At the rev-vdW-DF2 level, cyclo[CH(SiH)CHCHCHCH] adsorbed on Ni-terminated δ-Ni2Si(100) (axes b < a < c) shows a closest Si(ads)–Ni(surf) contact of 2.27 Å, a shortest adsorbate-surface Si-Si bond length of 2.65 Å, a closest H(ads)–Ni(surf) contact of 1.58 Å, a closest C(ads)–Ni(surf) contact of 2.09 Å, an adsorbate Si–H bond length of 1.76 Å and an adsorbate Si–C bond length of 1.95 Å. According to rev-vdW-DF2, SiH4 adsorbed on bare Ni(100) (coverage 1.04 per nm², reacted: split into SiH (on Ni) and 3 × H (on Ni), 3 Si-H bonds opened) has a shortest bond length between an Si atom of the adsorbate and an Ni atom of the surface of 2.20 Å. At the rev-vdW-DF2 level, the adsorbate cyclo[CH(SiCl)CHCHCHCH] on a NiSi(111) slab with Ni and Si both in the terminating layer shows a closest Si(ads)–Ni(surf) contact of 2.25 Å, a shortest adsorbate-surface Si-Si bond length of 2.39 Å, a closest C(ads)–Si(surf) contact of 1.92 Å, a closest C(ads)–Ni(surf) contact of 2.09 Å, an adsorbate Cl–Si bond length of 2.09 Å and an adsorbate Si–C bond length of 1.93 Å. According to vdW-DF2, the SiF2/NiAl(110) adsorption system with a bare substrate (intact molecule, surface coverage 1.08 nm^-2) has a shortest bond length between an Si atom of the adsorbate and an Ni atom of the surface of 2.29 Å.